| formula | space group | theory | shear modulus [GPa] | Young's modulus [GPa] | Poisson's ratio (μ) | D_calc [g/cm3] | K [GPa] | universal anisotropy factor A_U |
|---|---|---|---|---|---|---|---|---|
| Bi2Cu3O8 | P21/c | r2SCAN | 38.3 | 99.7 | 0.30 | 7.45 | 70.3 | 1.6 |